DFT results

Formula & Space group & System & Method & Electronic density of states near the Fermi level (within about 0.4 eV) [states/eV per atom] \\
\hline
Ni$_2$AuSn$_4$ & R$\bar{3}$m & substitutional zinc on the nickel site, 1 of 8 replaced & r2SCAN & 0.366 \\
SrAu$_3$Si$_2$ & P$\bar{1}$ & substitutional gallium on the silicon site (6-fold site), 1 of 8 replaced & r2SCAN & 0.347 \\
Hf$_4$C$_2$SbAs & P$\bar{6}$m2 & substitutional zirconium on the hafnium site (site 1 of 2), 1 of 16 replaced & rev-vdW-DF2 & 0.439 \\
NbCoB$_2$ & Pnma & - & r2SCAN & 0.499 \\